[r2SCAN+rVV10] initially bare Si(111), with adatoms and rest atoms (2×2), after adsorbing 7.8 Br per nm², 1.53 nm² cell (remark: a rebuilt layer, which a real surface needn't reach): N_broken (back bonds, per cell) = 10
[r2SCAN+rVV10] H-terminated Ge(111) (one H per top Ge) with 0.8 O per nm² adsorbed, 1.25 nm² supercell: N_broken (back bonds, per cell) = 0